First-principles data

## Li2TaSbO6 [R3], Ti substituting for Ta, 1 in 4
GGA-PBEsol results
substitution energy: 2.40 eV

## cubic ordered KTa0.5Nb0.5O3 [Fm-3m], sodium substitutional on potassium, 1 out of 8
PET-OMat-S (machine-learned potential) results
remark: doubtful: the cell's symmetry or starting geometry may have kept it from a lower structure
substitution energy: 0.12 eV

## Sn2GeSiO8 [Cmmm], Ga substituting for Ge, 1 in 4
GGA-PBEsol results
substitution energy: 0.94 eV

## alpha-Ga4GeO8, aluminum substitutional on gallium (6-fold site), 1 out of 8
GGA-PBEsol results
substitution energy: -2.95 eV

## trigonal TaSiC2 [P3m1], phosphorus substitutional on carbon (site 4 of 6), 1 out of 18
PET-OMAD-S (machine-learned potential) results
substitution energy: -0.37 eV

## YScIn2N4 [R-3m], Ga substituting for Sc, 1 in 4
r2SCAN+SOC results
remark: doubtful: it includes the strain energy of another functional's geometry
substitution energy: 4.64 eV

## Al2Cu [P2/m], Zn substituting for Al (next to 8 Al and 4 Cu), 1 in 24
LAK results
remark: doubtful: it includes the strain energy of another functional's geometry
substitution energy: 0.15 eV

## WMoSe4 [P-1], Bi substituting for Mo, 1 in 4
GGA-PBE results
remark: doubtful: it includes the strain energy of another functional's geometry
substitution energy: 5.05 eV

## hexagonal ordered W0.5Mo0.5S2 [P-6m2], niobium substitutional on tungsten, 1 out of 4
PET-OMAD-S+D3(BJ) (machine-learned potential) results
substitution energy: -0.86 eV

## Heusler TiAlRu2, iron substitutional on ruthenium, 1 out of 16
MACE-MPA-0 (machine-learned potential) results
substitution energy: 0.61 eV

## cubic Laves phase HfZn2, zirconium substitutional on hafnium, 1 out of 8
GGA-PBEsol results
substitution energy: -0.23 eV

## monoclinic In5AlP6 [Pm], sulfur substitutional on phosphorus (site 3 of 6), 1 out of 12
PBE+D3(BJ) results
remark: doubtful: it includes the strain energy of another functional's geometry
substitution energy: -0.01 eV